DFT results

formula  functional  shortest bond from adsorbate C to surface Ir [Å]  longest C-C bond length within the adsorbate [Å]  C-H bond length within the adsorbate [Å]
CH3CH2C on the (211) surface of iridium  rev-vdW-DF2  2.02  1.53  1.10